formula & method & theoretical density [g/cm³] & avg. NN distance r$_{NN}$ [Å] & cell length a [Å] & mean distance between the cobalt site and the 6 closest atoms [Å] & measured \\
\hline
CoSb$_{3}$ skutterudite & GGA-PBEsol & 7.768 & 2.503 & 8.986 & 2.503 & density = 7.63 g/cm³ (skutterudite, single crystal, X-ray density from cell constant, single-crystal X-ray diffraction), a = 9.039 Å (skutterudite, 298 K) \\